Calculated properties

Crystal; Space group; System; Functional; Remark; Substitution energy E_sub [eV]
Sr2CaAu2; P4/mbm; scandium-on-calcium substitution (Sc_Ca), substitution level 1/6; HSE06; doubtful: it includes the strain energy of another functional's geometry; 0.63
Zr5AlPb2; C2/c; tin-on-aluminum substitution (Sn_Al), substitution level 1/4; r²SCAN+SOC; doubtful: it includes the strain energy of another functional's geometry; -0.29